calcium nickel palladium arsenide (CaNiPdAs$_{2}$) (space group I$\bar{4}$m2, tetragonal) was studied in DFT (r2SCAN), where its quadrupole coupling size (Ni) equals 5.01 MHz, its highest NQR line (Ni) equals 2.51 MHz, its field gradient Vzz (As) equals 13.6 ×10²¹ V/m², its field gradient's asymmetry (As) equals 0.18, its quadrupole coupling size (As) equals 102 MHz and its highest NQR line (As) equals 51.3 MHz. Within DFT (r2SCAN), strontium iridium palladium germanide (SrIrPdGe$_{2}$) (space group I$\bar{4}$m2, tetragonal) is found to have a quadrupole coupling size (Pd) of 59.4 MHz, a highest NQR line (Pd) of 17.8 MHz, a field gradient Vzz (Ge) of -6.07 ×10²¹ V/m², a field gradient's asymmetry (Ge) of 0.75, a quadrupole coupling size (Ge) of 28.8 MHz and a highest NQR line (Ge) of 4.57 MHz. Within r²SCAN+rVV10, bismuth copper titanium sulfide (Bi$_{2}$CuTiS$_{5}$) (space group Cmc2$_{1}$, orthorhombic) is found to have a quadrupole coupling size (Ti) of 8.90 MHz and a highest NQR line (Ti) of 1.87 MHz. zinc beryllium fluoride (ZnBeF$_{4}$) (space group I$\bar{4}$, tetragonal) was studied in DFT (r2SCAN), where its quadrupole coupling size (Be) equals 0.0099 MHz, its highest NQR line (Be) equals 0.0049 MHz, its field gradient Vzz (F) equals 9.82 ×10²¹ V/m² and its field gradient's asymmetry (F) equals 0.35. Within r²SCAN+U+rVV10, HgNpVI6 (space group P312) is found to have a quadrupole coupling size (I) of 353 MHz and a highest NQR line (I) of 104 MHz. Within r²SCAN+rVV10, TaHI$_{6}$ (space group P$\bar{1}$, triclinic) is found to have a quadrupole coupling size (H) of 0.033 MHz and a highest NQR line (H) of 0.027 MHz. Within DFT (r2SCAN), LaMgGeSi (space group I41/amd) is found to have a quadrupole coupling size (Mg) of 1.06 MHz, a highest NQR line (Mg) of 0.289 MHz, a field gradient Vzz (Ge) of 8.17 ×10²¹ V/m², a field gradient's asymmetry (Ge) of 0.14, a quadrupole coupling size (Ge) of 38.7 MHz and a highest NQR line (Ge) of 6.44 MHz. Within DFT (r2SCAN), zirconium tantalum antimonide (ZrTaSb) (space group I4/mmm, tetragonal) is found to have a quadrupole coupling size (Ta) of 1956 MHz, a highest NQR line (Ta) of 417 MHz, a field gradient Vzz (Sb) of 0.07 ×10²¹ V/m², a field gradient's asymmetry (Sb) of 0.00, a quadrupole coupling size (Sb) of 0.958 MHz and a highest NQR line (Sb) of 0.287 MHz.